Calculated properties

monoclinic ZrO<sub>2</sub> [P2<sub>1</sub>/c], nickel replacing zirconium (NiZr), charge -1, spin 1/2, about C1 symmetry, nucleus: O with 1 Ni at 1.86 Å and 2 Zr at 2.07 to 2.08 Å, 1.86 Å from the atom with the most spin by r2SCAN on HSE06 geometries -> oxygen-17 quadrupole coupling constant (QCC) -6.04 MHz, spin density integrated over the atom's Voronoi cell -0.036 electrons
thermally activated (plasma-free) ALD of CoSi<sub>2</sub> on CoSi<sub>2</sub>(111) with Si termination, half-cycles in the order Co<sub>2</sub>(CO)<sub>8</sub>, SiH<sub>3</sub>CH<sub>3</sub>, doses: 10 Pa for 2 s then 100 Pa for 10 s, with 5 s purges by a mean-field microkinetic model on optB88-vdW//rev-vdW-DF2 (worse than guessing on published processes) (remark: this model missed its lab check; growth from the precursor alone may be false; the model has no sink for the precursor's carbon, so any that stays limits growth; saturation is unsure, as dense layers rebuild the surface; unlimited, CVD-like growth from an endless supply of gas, with solid C favoured) -> net number of Co atoms deposited per unit area per cycle at 400 °C 5.7 atoms/nm², net number of Si atoms deposited per unit area per cycle at 400 °C 11 atoms/nm²